Q: What does r²SCAN+rVV10 give for the Pd_Zn defect in zinc-blende ZnTe?
A: The Pd–Te nearest-neighbour bond length for charge -1 is 2.63 Å, the displacement of Pd from the lattice site in charge state -1 is 0.03 Å, the Pd–Te nearest-neighbour bond length for charge -2 is 2.60 Å and the displacement of Pd from the lattice site in charge state -2 is 0.02 Å.